Calculated properties

Q: What does r2SCAN meta-GGA give for layered hexagonal GaN alloyed with B (8.33% of the cation sublattice), flat layers imposed (-1% biaxial strain relative to the wurtzite phase's (0001) plane, one Ga44B4N48 SQS cell) (remark: not checked against measurements)?
A: The energy relative to the wurtzite film is 502.0 meV per formula unit.

Task: estimate the r2SCAN+rVV10 result for Hf-site co-substituted SrHfO3 perovskite (1 Y + 1 Nb, 8-f.u. cell) (stress-free P-1 cell, most stable atomic arrangement found) (remark: not checked against measurements).
Answer: share of O in the valence band edge 0.85, share of Y in the valence band edge 0.10, share of Nb in the conduction band edge 0.60, share of Hf in the conduction band edge 0.24 and share of O in the conduction band edge 0.12